When an ordered Ba0.25Ca5.75SnO8(110) slab [Cmmm, No. 65] is calculated with DFT (r2SCAN), the γ_surf is 0.7 J/m2. When the (103) surface of PbLa2O2 [I4/mmm] is calculated with DFT (r2SCAN), the γ_surf is 0.6 J/m2. When a WPd7(110) slab [Fm-3m, No. 225] is calculated with DFT (r2SCAN), the γ_surf is 1.8 J/m2. We ran DFT (r2SCAN) on a Hf3Co8Ga(01-12) slab [R3m, No. 160] and found that its γ_surf is 2.4 J/m2. We ran DFT (r2SCAN) on a Ni5GeP(112) slab [P4/mmm, No. 123] (non-spin-polarized) and found that its γ_surf is 1.6 J/m2. We ran DFT (r2SCAN) on an Y5Si4(221) slab [P41212, No. 92] and found that its γ_surf is 1.2 J/m2. When a Cs2LiSbCl6(331) slab [Fm-3m, No. 225] is calculated with r²SCAN+rVV10, the γ_surf is 0.3 J/m2. We ran DFT (PBEsol) on a DyPt2In(20-23) slab [P63/mmc, No. 194] and found that its γ_surf is 1.4 J/m2. We ran r²SCAN+rVV10 on a La5Te5S2(001) slab [C2/m, No. 12] and found that its γ_surf is 0.7 J/m2. When a NbOs(110) slab [Pm-3m, No. 221] is calculated with DFT (r2SCAN), the γ_surf is 2.0 J/m2. When a Li2HfO3(100) slab [C2/m, No. 12] is calculated with r²SCAN+rVV10, the γ_surf is 0.8 J/m2. When the (100) surface of CoAl5 [I4/mcm] (no spin) is calculated with DFT (r2SCAN), the γ_surf is 1.4 J/m2. When a Ta(111) slab [Im-3m, No. 229] is calculated with DFT (r2SCAN), the γ_surf is 3.0 J/m2. When Ta (Im-3m) is measured, the mean surface energy is 2.5 J/m² (at the melting point). We ran r²SCAN+rVV10 on a Rb3GdBr6(111) slab [C2, No. 5] (remark: perhaps lowered by a distortion) and found that its γ_surf is 0.2 J/m2. When a CuPtSbS2(010) slab [Cmc21, No. 36] is calculated with r²SCAN+rVV10, the γ_surf is 0.7 J/m2. When a Zn2Ti3O8(10-13) slab [P63mc, No. 186] is calculated with DFT (r2SCAN), the γ_surf is 1.0 J/m2.